Computed values

1. CaCuF4 (I4/mcm): PBEsol+U highest polar longitudinal frequency 551 cm-1